DFT results

formula & space group & case & theory & remark & net magnetic moment [μB per atom] & measured \\
\hline
Fe3Co4Mn3 & P3m1 & - & DFT-PBEsol & - & 0.08 & - \\
trigonal Co$_3$AuAl$_4$ & P3m1, #156 & - & DFT-HSE06 & - & 0.66 & - \\
Na6CrFeSi2C2O14 & Pm & +2.25% shear strain between [010] and [100] & DFT-PBEsol & not the ground state & 0.31 & - \\
monoclinic Fe$_2$Co$_2$Pd$_5$Au$_3$ & Cm, #8 & - & DFT-HSE06 & - & 1.07 & - \\
tetragonal ZnMnAsO & P4/nmm, #129 & up-down-up-down spin configuration & DFT-HSE06 & - & 0.00 & - \\
cubic NbCo$_2$Ir & Fm-3m, #225 & - & DFT-PBEsol & - & 0.48 & - \\
VGaF3 & Pm-3m & -2% biaxial strain in the (001) plane & r2SCAN+rVV10 & - & 0.00 & - \\
rhombohedral Fe$_3$C & R-3c, #167 & ++− spin pattern & PBEsol+SOC & - & 0.35 & Fe3C (cementite, Pnma): saturation moment per atom 1.2 μB (291 K, average per Fe atom at 18 C) \\
rhombohedral Fe$_3$RhSi$_4$ & R3, #146 & - & DFT-PBEsol & - & 0.16 & - \\
orthorhombic IrFeZn$_6$ & Pmm2, #25 & - & DFT-HSE06 & not the ground state & 0.34 & - \\
NbMo2Se4Te2 & P-6m2 & +1.6% uniaxial strain along [11-20] & r2SCAN+D3(BJ) & doubtful & 0.08 & - \\
rhombohedral FeBr$_3$ & R-3, #148 & at p = 1 GPa & LDA+U & - & 0.00 & - \\
rhombohedral Li$_3$CuBr$_6$ & R3, #146 & - & DFT-HSE06 & - & 0.20 & - \\
trigonal Tb$_2$O$_3$ & P-3m1, #164 & - & DFT-PBEsol & - & 2.40 & - \\
tetragonal CuMoO$_4$ & P4/nbm, #125 & - & LAK & - & 0.17 & - \\
tetragonal MgMnCoPt & P-42m, #111 & +2% biaxial strain parallel to (100) & AM05 & - & 1.18 & - \\
tetragonal Fe$_4$GaAl$_5$ & P4/mmm, #123 & (110)-layered antiferromagnetic order & TASK & - & 0.00 & - \\
cubic FeTi$_2$S$_4$ & Fd-3m, #227 & at p = 2 GPa & DFT-PBEsol & - & 0.00 & - \\
triclinic C$_{10}$H$_{24}$Cu$_2$N$_4$O$_8$ & P-1, #2 & at p = 4 GPa & rVV10 & not the ground state & 0.00 & - \\
cubic Pb$_2$FeBiO$_6$ & Fm-3m, #225 & - & DFT-PBEsol & - & 0.29 & - \\
cubic CoO & F-43m, #216 & parallel spin alignment & WC & - & 0.91 & - \\
monoclinic MoTlOCl$_4$ & C2, #5 & +2% uniaxial deformation along [001] & DFT-HSE06 & - & 0.14 & - \\
tetragonal TaMnNiRh & I-4m2, #119 & +1.5% uniaxial deformation along [001] & DFT-HSE06 & doubtful: it relaxed to a cell whose proportions differ from the given one's by over 8% & 0.00 & - \\
tetragonal SmRhP & I4$_1$md, #109 & cell parameters taken from LaRhP & HSE12s & - & 1.70 & - \\